The (10-10) surface of Nb2NiAl3 (P63/mmc) (8.9 Å film) was studied in r²SCAN, where its work function equals 4.07 eV.
Within r²SCAN+SOC, the Y₂Hf₂N₃ (001) surface (C2/m) (10.9 Å thick film) is found to have a work function of 3.72 eV.
Within r²SCAN, a (110)-oriented slab of MgZrNi₂ (slab thickness of about 9 Å) is found to have a work function of 3.90 eV.
Within GGA-PBEsol, the (100) surface of W2TiVO8 (Imm2) (10.1 Å film) is found to have a work function of 4.33 eV.
The (110) surface of TiV2Ir (F-43m) (4.3 Å film) was studied in GGA-PBEsol, where its work function equals 4.48 eV.
Within BLYP, a (100)-oriented slab of LaPdAuGe₂ (~9 Å thick, indexed on the ordered crystal's axes, outermost Au replaced by Ag) is found to have a work function of 3.49 eV.
Within MS-PBEl, the Hf₂Te₃ (11-20) surface (R-3) (10.3 Å thick film) is found to have a work function of 4.45 eV.
the MnNi₃Ga (001) surface (C2/c) (8.2 Å thick film) was studied in r²SCAN (remark: doubtful), where its work function equals 4.73 eV.
the Ag₃Cu₄ (11-20) surface (R-3m) (6.8 Å thick film) was studied in r²SCAN+SOC (remark: doubtful: the k-mesh, or the interpolation on it, may be too coarse), where its work function equals 4.24 eV.
A (11-20)-oriented slab of Ca₂LaAg₂Ge₂ (~11 Å thick, indexed on the ordered crystal's axes, outermost Ag replaced by Li) was studied in GGA-PBEsol, where its work function equals 3.00 eV.
Within optB86b-vdW, the Zr₂Sb (100) surface (I4/mmm) (10.2 Å thick film) is found to have a work function of 3.77 eV.
the ordered RuGe₀.₅Si₀.₅ (110) surface (Fm-3m) (8.4 Å thick film) was studied in r²SCAN, where its work function equals 4.83 eV.
Within MS1, the Mg₃Ir₂RhGa₃ (10-10) surface (P-62m) (6.3 Å thick film) is found to have a work function of 4.27 eV.
A neutral vacant tantalum site (11-fold site) in a sheet of Ta₂Te₃ (supercell size: 30 atoms) was studied in MS-PBEl (remark: doubtful), where its work function equals 4.50 eV.
Within GGA-PBEsol, the BaIrRhSi₂ (100) surface (I-4m2) (4.1 Å thick film) is found to have a work function of 4.44 eV.
Within HSE, the RhCo₈ (100) surface (I4/mmm) (11.2 Å thick film) is found to have a work function of 4.51 eV.
Within SOGGA, the CoCuSn₄ (11-20) surface (R-3m) (6.6 Å thick film) is found to have a work function of 4.37 eV.
Within HSE, the Pt₃Cu (110) surface (P4/mmm) (7.7 Å thick film) is found to have a work function of 5.44 eV.
The (100) surface of YNiAl2 (Cmmm) (10.4 Å film) was studied in HSE, where its work function equals 4.23 eV.
Within SCAN+rVV10, the Sr₂Pd (100) surface (I4/mcm) (11.1 Å thick film) is found to have a work function of 2.48 eV.
Within GGA-PBEsol, the In₂Te (001) surface (C2/m) (12.4 Å thick film) (remark: doubtful) is found to have a work function of 4.32 eV.
Within r²SCAN+rVV10+SOC, the LaPd₅Ag₂ (100) surface (I4/mmm) (10.4 Å thick film) is found to have a work function of 4.20 eV.
The (11-20) surface of MgHfAs2 (R-3m) (11.4 Å film) was studied in LDA, where its work function equals 4.61 eV.
Within HSEsol, the VW₃Cr₄ (110) surface (P4/mmm) (8.4 Å thick film) is found to have a work function of 5.02 eV.